First-principles data

Calculations on MnPS3 in P-31m, trigonal with r2SCAN+rVV10 yield a constant-volume specific heat (Cv, 298 K) of 0.586 J/g·K.
Calculations on SnGeS3 in P21/c, monoclinic with r2SCAN+rVV10 yield a constant-volume specific heat (Cv, 298 K) of 0.393 J/g·K.
With r2SCAN+rVV10, we obtain for MgCdSe2 in Pmc21, orthorhombic a constant-volume specific heat (Cv, 298 K) of 0.318 J/g·K.
Calculations on AgAlCr4Se8 in F-43m, cubic with r²SCAN yield a constant-volume specific heat (Cv, 298 K) of 0.333 J/g·K.
Calculations on half-Heusler TaFeSb in F-43m, cubic with r²SCAN yield a constant-volume specific heat (Cv, 298 K) of 0.192 J/g·K.
With r2SCAN+rVV10, we obtain for LaPdBi in F-43m, cubic a constant-volume specific heat (Cv, 298 K) of 0.161 J/g·K.
Calculations on KSbClF3 in Pbca, orthorhombic with r²SCAN yield a constant-volume specific heat (Cv, 298 K) of 0.530 J/g·K.
Calculations on K2TiF5 in Pnma, orthorhombic with r2SCAN+U yield a constant-volume specific heat (Cv, 298 K) of 0.793 J/g·K.
With r²SCAN, we obtain for CoGa2S4 in I-42m, tetragonal a constant-volume specific heat (Cv, 298 K) of 0.474 J/g·K.
With r²SCAN, we obtain for Ag2MgSiSe3S in Cm, monoclinic a constant-volume specific heat (Cv, 298 K) of 0.342 J/g·K.
Calculations on Tl3AsS4 fangite with r2SCAN+rVV10 yield a constant-volume specific heat (Cv, 298 K) of 0.229 J/g·K.
With r2SCAN+rVV10, we obtain for BaCaZnSb2 in Cmc21, orthorhombic a constant-volume specific heat (Cv, 298 K) of 0.249 J/g·K.
With r2SCAN+rVV10, we obtain for CaHPO3·H2O in P21/c a constant-volume specific heat (Cv, 298 K) of 0.898 J/g·K.
With r²SCAN, we obtain for Mg2ZnF6 in P-3m1, trigonal a constant-volume specific heat (Cv, 298 K) of 0.810 J/g·K.
With r²SCAN, we obtain for MgGaF5 in C2221, orthorhombic a constant-volume specific heat (Cv, 298 K) of 0.745 J/g·K.
Calculations on hexagonal Eu(OH)3 with r²SCAN (remark: Force constants that were fitted to randomly displaced supercells do give a clearly imaginary mode, which these waves may have missed) yield a constant-volume specific heat (Cv, 298 K) of 0.556 J/g·K.
With r²SCAN, we obtain for Y3IrO6 in R-3, rhombohedral a constant-volume specific heat (Cv, 298 K) of 0.356 J/g·K.
With r²SCAN, we obtain for Cu2MgGeSe4 in I-42m, tetragonal a constant-volume specific heat (Cv, 298 K) of 0.348 J/g·K.
Calculations on BaY2MgO5 in Immm, orthorhombic with r²SCAN yield a constant-volume specific heat (Cv, 298 K) of 0.438 J/g·K.
Calculations on CaNiCoF6 in P42nm, tetragonal with r2SCAN+U yield a constant-volume specific heat (Cv, 298 K) of 0.709 J/g·K.
Calculations on wurtzite CuI in P63mc with r2SCAN+rVV10 yield a constant-volume specific heat (Cv, 298 K) of 0.255 J/g·K.
With r2SCAN+rVV10, we obtain for Cd2ZrF8·6H2O in C2/c, monoclinic a constant-volume specific heat (Cv, 298 K) of 0.736 J/g·K.
Calculations on Ga3AlP4 in I-42m, tetragonal with r²SCAN yield a constant-volume specific heat (Cv, 298 K) of 0.474 J/g·K.
With r²SCAN, we obtain for SnP2N4 in Cmm2, orthorhombic a constant-volume specific heat (Cv, 298 K) of 0.436 J/g·K.